## amorphous InGaZnO4 of low density (5.24 g/cm³), Ga atom (bonded to 4 O; 3.88 Å from the defect) at an O vacancy holding one H (charge +1; as H on metal; the missing O was bonded to 2 In, 1 Ga and 1 Zn; nearest metals Ga at 1.8 Å, Zn at 2.0 Å, In at 2.5 Å, In at 3.1 Å and In at 3.7 Å)
r²SCAN results
remark: such values missed their lab check; a learned potential made the glass
⁷¹Ga QCC (C_Q): 25.6 MHz
quadrupolar asymmetry parameter η_Q: 0.72